Calculated properties

Task: estimate the HISS result for Sn2Ge3Se2Te3 (No. 160).
Answer: electron band mass 0.21 mₑ

Q: What does r²SCAN give for Cu3AgGe2S6 (P1)?
A: The electron band mass is 0.12 mₑ.

Task: estimate the r²SCAN result for La4CSe3 (No. 13).
Answer: length of lattice vector a 7.421 angstrom, b 8.504 angstrom and unit cell dimension c 7.224 angstrom

Q: What does PBEsol+U give for F on the O site (site 2 of 4) in IrTi2WO8 (No. 35) (12.5% F)?
A: The average DOS within approximately ±0.4 eV of the Fermi level is 0.351 states/eV per atom.

Q: What does HSEsol give for a (010) slab of KNO2 (No. 14) (4.8 Å film)?
A: The valence band maximum below the vacuum level is 6.4 eV.

Q: What does HSE12s give for a (100) slab of Ta4HfSi3 (No. 140) (10.0 Å film)?
A: The calculated band-gap energy is 0.0 eV.

Task: estimate the optB88-vdW result for Se on the As site in In4P2AsSb (No. 82) (1 in 5) (remark: doubtful: it includes the strain energy of another functional's geometry).
Answer: substitution energy -0.4 eV

Task: estimate the HSE result for the (11-20) surface of RbPtO6I (P312) (5.2 Å film).
Answer: calculated band-gap energy 2.9 eV

Task: estimate the r²SCAN result for Mo2TiGe6 (No. 21).
Answer: average DOS within approximately ±0.4 eV of the Fermi level 0.372 states/eV per atom

Task: estimate the HSE result for Cd on the Ag site in AgMg2O6I (No. 146) (1 in 4).
Answer: calculated energy gap between occupied and unoccupied states 0.000 eV

Q: What does HSEsol give for a (100) slab of MnCaF6 (No. 12) (7.8 Å film)?
A: The calculated band-gap energy is 5.2 eV.

Q: What does r²SCAN give for a (001) slab of Ti3B3N (No. 63) (7.5 Å film)?
A: The average DOS within approximately ±0.2 eV of the Fermi level is 0.454 states/eV per atom.

Q: What does mBEEF give for a (110) slab of TaYN2O (No. 26) (9.0 Å film) (remark: doubtful: it includes the strain energy of another functional's geometry)?
A: The γ_surf is 1.8 J/m^2.

Q: What does r²SCAN give for neutral interstitial N in InSc4C2S (No. 187) (32-atom cell)?
A: The largest displacement magnitude among host-lattice atoms is 0.147 angstrom.

Q: What does r²SCAN give for CsRbNa2Cu2P2 (Pm)?
A: The bulk modulus B is 21 GPa.

Q: What does WC give for AlTa4B10 (No. 191)?
A: The average DOS within approximately ±0.4 eV of the Fermi level is 0.259 states/eV per atom.